{"compound": "orthorhombic LaO3Y(100) surface", "system": "terminated by 2 O over LaO, from the bulk band edges", "method": "r2SCAN", "ionization potential (IP) [eV]": 5.73}
{"compound": "Ni2Pt(001) surface", "space_group": "C2/m, No. 12", "system": "terminated by Ni over Pt and, on the other side, terminated by Pt over Ni", "method": "r2SCAN", "mean specific surface energy [J m⁻²]": 2.26, "average tensile surface stress (τ11 + τ22)/2 [N/m]": 2.2}
{"compound": "CaH2P2O7", "space_group": "C2/c", "system": "S on O's site, site 4e at 0 0.53 0.25", "method": "r2SCAN with HSE06 band edges", "remark": "further charges may be stable", "unpaired electron number in the q = +2 state": 0.00, "unpaired electron number in the q = +1 state": 1, "unpaired electron number in the q = 0 state": 0.00}
{"compound": "BaGeO5Zr(100) surface", "space_group": "C2/c, No. 15", "system": "terminated by O over O and BaZrGeO", "method": "r2SCAN", "calculated band gap energy at the crystal face [eV]": 3.92}
{"compound": "quartz (O2Si)", "space_group": "P3_221, No. 154", "system": "Cu_i-Al_Si", "method": "HSE06", "pairing energy (Fermi energy at the valence band edge, energy released on pairing) [eV]": 1.22, "pairing energy (Fermi energy at mid-gap, energy released on pairing) [eV]": 1.46, "pairing energy (neutral pair from neutral constituents, energy released on pairing) [eV]": 6.61}
{"compound": "In12Ga4Ir2O15", "space_group": "Pnn2", "system": "Ga vacancy, site 4c at 0.22 0.75 0.49", "method": "r2SCAN with HSE06 band edges", "remark": "further charges may be stable; By its imaginary polar vibration the perfect crystal would distort at 0 K, and these numbers are for the undistorted form", "unpaired electron number in the q = -1 state": 0.00, "unpaired electron number in the q = -2 state": 1, "unpaired electron number in the q = -3 state": 0.00}
{"compound": "AlCa3Sb3(001) surface", "space_group": "Pnma, No. 62", "system": "terminated by Ca over CaSb, from the bulk band edges", "method": "r2SCAN+rVV10", "ionization potential (IP) [eV]": 2.69}
{"compound": "delafossite CuLaO2(11-20) surface", "system": "terminated by CuLaO2 over CuLaO2, from the bulk band edges", "method": "r2SCAN", "CBM depth below vacuum [eV]": 1.19}
{"compound": "AuSc2Zn(100) surface", "space_group": "P4/mmm, No. 123", "system": "terminated by ScZn over ScAu", "method": "r2SCAN", "work function [eV]": 3.91}
{"compound": "Bi2ClErO4(102) surface", "space_group": "P4/mmm, No. 123", "system": "terminated by O over O and Bi, from the bulk band edges", "method": "HSE06", "remark": "4f levels left out", "ionization potential (IP) [eV]": 6.43}
{"compound": "BHf4N3(210) surface", "space_group": "Pm-3m, No. 221", "system": "terminated by Hf2N2 over Hf2BN", "method": "r2SCAN", "work function [eV]": 2.55}
{"compound": "stillwellite-type BBaO5P(11-20) surface", "system": "terminated by 2 O over BaP, 2 O and 2 B, from the bulk band edges", "method": "HSE06", "CBM depth below vacuum [eV]": 0.33}